crystal & symmetry & method & remark & formation energy from the elements [eV atom⁻¹] \\
\hline
YWAs3 & P21/m & PBEsol & - & -0.1 \\
trigonal Lu$_{3}$Cu$_{3}$SeS$_{5}$ & P31m & r2SCAN & - & -1.5 \\
cubic KPdF$_{3}$ & Pm-3m & PBEsol & - & -1.8 \\
C2H8ClNOGe & P-1 & PBEsol+D3(BJ) & doubtful: it includes the strain energy of another functional's geometry & -0.3 \\